An O atom (bonded to H and C, and to Hf of the surface; donating an H bond to O) of intact adsorbed acetylacetone (enol) on a-HfO2 (6.7 F/nm²) (surface coverage 0.84 nm⁻²) was studied in r²SCAN ΔSCF on r²SCAN+rVV10 geometries (remark: not checked against measurements; one small patch, and a learned potential made the glass; the surface is metastable, as it has a lower form), where its core-level O 1s binding-energy shift (relative to O bonded to H and C in gaseous Hacac) equals 1.22 eV, its initial-state part of the O 1s shift (relative to O bonded to H and C in gaseous Hacac) equals 2.44 eV and its final-state (screening) part of the O 1s shift (relative to O bonded to H and C in gaseous Hacac) equals -1.22 eV.